## K5SeCl3 in No. 189
PET-OMAD-S (machine-learned potential) results
min. optical phonon freq. at Γ (imag. as negative): -131.2 cm⁻¹